Simulation summary

- ordered Hf₀.₅Ti₀.₅N(110) surface [P4/mmm], film thickness 4.4 Å: DFT-PBE vacuum work function 2.35 eV
- titanium chromium nitride Ti₂CrN₃ [Immm], (001) surface plane, film thickness 8.8 Å: DFT-PBEsol vacuum work function 3.40 eV
- PdSeS [P21/c], (001) surface, 11.1 Å film: DFT-PBE vacuum work function 4.99 eV
- Ga₃Te₂Se, point defect Sb_Te (site 4 of 4) in a sheet, 12.5% Sb-doped: DFT (LDA) vacuum work function 5.18 eV
- rock-salt AlAs [Fm-3m], (001) surface, 13.3 Å film: PBE+D3(BJ) vacuum work function 4.68 eV
- CV₂(101̄0) surface [P3̄m1], film thickness 7.5 Å: DFT-PBE vacuum work function 2.78 eV
- half-Heusler titanium nickel tin(110) surface [F4̄3m], film thickness 10.4 Å: DFT-PBEsol vacuum work function 4.35 eV
- CrB-type ZrNi(010) surface, film thickness 15.0 Å: DFT (LDA) vacuum work function 3.86 eV
- silver cobalt oxide (AgCoO₂) [R3̄m], (112̄0) surface plane, film thickness 4.3 Å: DFT-PBEsol vacuum work function 4.65 eV
- rock-salt SnAs [Fm-3m], (110) surface, 10.1 Å film: DFT-PBEsol vacuum work function 4.61 eV
- B19 TiPt [Pmma], (100) surface, 6.9 Å film: DFT-r2SCAN vacuum work function 4.13 eV
- Fe-Co compound Fe₃Co₂, thin (0001)-oriented layer, ≈8-Å-thick layer, film plane {111} in the underlying cubic frame, outermost Co exchanged for Pd: DFT-PBE vacuum work function 4.40 eV
- PbTi3 [P63/mmc], (0001) surface, 7.0 Å film: rSCAN vacuum work function 4.32 eV
- diruthenium phosphide (Ru₂P) [Fm3̄m], (111) surface plane, film thickness 15.8 Å: vdW-DF vacuum work function 4.38 eV
- Zr-Al compound Zr₃Al, thin (0001)-oriented layer, approx. thickness 10 Å, Hf instead of the outermost Zr: DFT-PBEsol vacuum work function 4.27 eV
- CuBiOTe [P4/nmm], (100) surface, 10.0 Å film: DFT-PBEsol vacuum work function 3.88 eV
- Rh-Co compound RhCo [P6̄m2], (112̄0) surface plane, film thickness 5.3 Å: DFT-PBE vacuum work function 4.53 eV
- barium chromium arsenide BaCr₂As₂ [I4/mmm], (101) surface plane, film thickness 11.8 Å: DFT-PBE (remark: not the ground state) vacuum work function 3.94 eV
- In-Bi compound In₂Bi [P6₃/mmc], (101̄0) surface plane, film thickness 9.5 Å: DFT-PBE vacuum work function 3.89 eV
- Th2Al [I4/mcm], (101) surface, 13.5 Å film: DFT (LDA) vacuum work function 3.45 eV
- ReSTe [P6₃mc], two-dimensional (2D) nanosheet, 2 monolayers: MS2 (remark: doubtful) vacuum work function 3.87 eV
- ordered Si₀.₅Sn₀.₂₅Ge₀.₂₅(110) surface [P4/mmm], film thickness 5.4 Å: DFT-r2SCAN vacuum work function 4.49 eV
- MnFeB2 [Pmc21], (010) surface, 12.1 Å film: DFT-PBEsol vacuum work function 4.92 eV
- iron vanadium silicide FeVSi₂ [P2₁], (100) surface plane, film thickness 13.7 Å: DFT-PBEsol (remark: doubtful) vacuum work function 3.79 eV